{"formula": "rhombohedral CrVO3", "sg": "R32", "case": "(0001) plane strained biaxially by +2%, remaining dimensions unchanged", "xc": "PBE", "mean nearest-neighbour distance [Å]": 1.998, "d_min(O–first shell) [Å]": 1.992, "longest O–neighbour distance in the first coordination sphere [Å]": 2.068}
{"formula": "orthorhombic hafnium orthosilicate", "sg": "Fmmm", "xc": "PBE+U", "calculated electronic band gap [eV]": 4.55, "expt.": "HfSiO4 (amorphous): band gap 6.0 eV"}
{"formula": "orthorhombic W2ReO9", "sg": "Cmmm", "xc": "LDA", "bulk elastic modulus [GPa]": 268}
{"formula": "orthorhombic GaIn2As3", "sg": "Cmcm", "xc": "vdW-DF-C09", "remark": "doubtful: it includes the strain energy of another functional's geometry", "E_f [eV atom⁻¹]": 0.04}
{"formula": "orthorhombic CsPbI2Br", "sg": "Pmmm", "case": "initial space group P21/m", "xc": "LDA", "calculated electronic band gap [eV]": 1.85}
{"formula": "RbOs2O6 β-pyrochlore", "xc": "WC", "D(E) averaged from about 0.4 eV below to about 0.4 eV above E_F [states/eV per atom]": 0.590}
{"formula": "InGaSSe", "sg": "P-3m1", "case": "+1.2% biaxial strain in the (0001) plane", "xc": "PBE", "calculated minimum direct band gap [eV]": 0.424}
{"formula": "trigonal SnSSe", "sg": "P3m1", "case": "in the GeSSe lattice", "xc": "MACE-MPA-0+D3(BJ) (machine-learned potential)", "elastic constant C44 [GPa]": 12.15}
{"formula": "orthorhombic GaAl7", "sg": "Cmmm", "case": "-1% strain applied along the [010] axis", "xc": "MACE-MPA-0 (machine-learned potential)", "volume [Å3/atom]": 16.6}
{"formula": "PtPdF8", "sg": "C2", "xc": "HSE03", "calculated electronic band gap [eV]": 1.72}
{"formula": "BP2N", "sg": "Pmm2", "xc": "PBE", "remark": "without LO-TO splitting", "maximum zone-center phonon frequency (no LO-TO splitting) [cm^-1]": 708}
{"formula": "In3AlGa2S3Se3", "sg": "Cm", "xc": "HSE06", "calculated minimum direct band gap [eV]": 1.676}
{"formula": "HfTi7Si8", "sg": "Pm", "case": "-2.4% uniaxial strain along [100]", "xc": "PBE", "D(E) averaged from about 0.4 eV below to about 0.4 eV above E_F [states/eV per atom]": 0.402, "total energy per atom referenced to zero strain [meV atom⁻¹]": 7.359, "tension-positive uniaxial stress [GPa]": -6.520}
{"formula": "tetragonal CdPbO2", "sg": "P4mm", "xc": "vdW-DF-C09", "remark": "doubtful", "m_h* (harmonic average over directions) [m₀]": 0.512}
{"formula": "cubic Li2AgPb", "sg": "F-43m", "xc": "PBEsol", "calculated electronic band gap [eV]": 0.00}
{"formula": "InGa3O6", "sg": "R3", "xc": "LDA", "lattice constant a [Å]": 5.090, "cell length c [Å]": 13.56, "D_calc [g/cc]": 6.877, "mean nearest-neighbour distance [Å]": 1.940, "d_min(In–first shell) [Å]": 2.072, "longest In–neighbour distance in the first coordination sphere [Å]": 2.248}
{"formula": "brownmillerite Sr2In2O5", "sg": "Ima2", "xc": "LDA", "remark": "doubtful: it includes the strain energy of another functional's geometry", "E_f [eV atom⁻¹]": -2.46}
{"formula": "HfSnS2Se2", "case": "sheet, +3% uniaxial strain in its plane, at right angles to a shortest lattice vector, other dimensions held", "xc": "PBE", "total energy per atom referenced to zero strain [meV atom⁻¹]": 4.960, "2D uniaxial stress σ (positive in tension) [N/m]": 1.139}
{"formula": "Pb3Ti2ZrO9", "sg": "P4/mmm", "xc": "revPBE", "m_h* (harmonic average over directions) [m₀]": 1.664}
{"formula": "Pb2TeS", "sg": "R-3m", "case": "on the lattice of In2TeS", "xc": "PBE", "calculated minimum direct band gap [eV]": 0.375}
{"formula": "rhombohedral MoV4N5", "sg": "R-3m", "case": "at 8 gigapascals", "xc": "rSCAN", "volume [Å3/atom]": 8.7}
{"formula": "FeB-type zirconium monosilicide", "xc": "PET-OMAD-S (machine-learned potential)", "remark": "without LO-TO splitting", "maximum zone-center phonon frequency (no LO-TO splitting) [cm^-1]": 391}
{"formula": "BaCaZr2O6", "sg": "Cmmm", "xc": "PBEsol", "volume [Å3/atom]": 13.9}
{"formula": "monoclinic Fe5CoNi2B8", "sg": "Pm", "xc": "MACE-MPA-0 (machine-learned potential)", "VRH shear modulus G [GPa]": 128.7, "Hill-averaged Young's modulus [GPa]": 329.1, "Voigt-Reuss-Hill Poisson ratio ν_VRH": 0.279, "polycrystalline longitudinal elastic wave velocity v_l [km s⁻¹]": 7.634, "transverse acoustic velocity v_T in polycrystalline form [km s⁻¹]": 4.229, "θ_D from elastic constants [K]": 706.7}